Computed values

Formula  Space group  Case  Functional  Remark  ¹⁷O Fermi contact term [MHz]  ¹⁷O anisotropic hfi parameter (A∥ − a)/2 [MHz]  Oxygen-17 quadrupole coupling constant (QCC) [MHz]  Spin density integrated over the atom's Voronoi cell [electrons]
monoclinic HfO2  P2_1/c  Se incorporated on the O sublattice (SeO), charge +3, spin 1/2, on the O site with 3 Hf at a mean 2.08 Å, about C1 symmetry, nucleus: O with 4 Hf at 2.12 to 2.39 Å, 3.14 Å from the atom with the most spin  PBEsol on HSE06 geometries  this charge is never the stable one  -4.83  -4.72  -0.68  0.037
monoclinic ZrO2  P2_1/c  Ga incorporated on the Zr sublattice complexed with Ti incorporated on the Zr sublattice (GaZr–TiZr), charge 0, spin 1/2, about C1 symmetry, nucleus: O with 1 Ga at 1.92 Å, 1 Ti at 2.02 Å and 1 Zr at 2.13 Å, 2.49 Å from the atom with the most spin  DD-PBE0 on HSE06 geometries  a lower, rearranged state exists  -14.1  -10.4  4.03  0.060
α-quartz SiO2  P3221  Cd on Si's site, charge +2, spin 2, about C2 symmetry, nucleus: O with 2 Si at 1.59 to 1.64 Å, 2.48 Å from the atom with the most spin, mean of 2 alike  DD-PBE0 on HSE06 geometries  a lower, rearranged state exists; the ground state is unsure  -0.89  -2.30  -5.21  0.044
α-Al2O3  -  Pt incorporated on the Al sublattice (PtAl), charge +2, spin 1/2, about C1 symmetry, nucleus: O with 3 Al at 1.87 to 2.02 Å and 1 Pt at 1.96 Å, 1.96 Å from the atom with the most spin, mean of 2 alike  PBEsol on HSE06 geometries  -  -3.00  -8.84  -6.47  0.052
ordered Hf0.5Zr0.5O2  Pc  Ta incorporated on the Hf sublattice (TaHf), polar orthorhombic phase, Hf and Zr in alternate (001) planes, charge 0, spin 1/2, about C1 symmetry, nucleus: O with 1 Ta at 2.04 Å, 1 Zr at 2.14 Å and 1 Hf at 2.15 Å, 2.04 Å from the atom with the most spin  PBEsol on HSE06 geometries  -  4.24  -2.80  2.26  0.037
zircon-type HfSiO4  -  Mn incorporated on the Hf sublattice (MnHf), charge +2, spin 5/2, about Cs symmetry, nucleus: O with 1 Si at 1.64 Å and 1 Hf at 2.15 Å, 2.83 Å from the atom with the most spin, mean of 2 alike  DD-PBE0 on HSE06 geometries  -  -12.4  -20.9  -10.2  0.643